Calculated properties

hexagonal CsPbSb (P63mc)
functional: TPSS
directionally averaged hole effective mass (harmonic mean): 0.361 m0